| formula | space group | case | theory | result |
|---|---|---|---|---|
| cubic NiCoSi4 | No. 227 | - | SevenNet-0 (machine-learned potential) | cell volume per atom 13.1 Å^3/atom |
| KLaSn2O6 | P4/mmm | +1% biaxial strain in the (110) plane | PBEsol+SOC | strain energy per atom 2.510 meV/atom; average in-plane stress (σ_xx + σ_yy)/2 (tensile > 0) 2.922 GPa |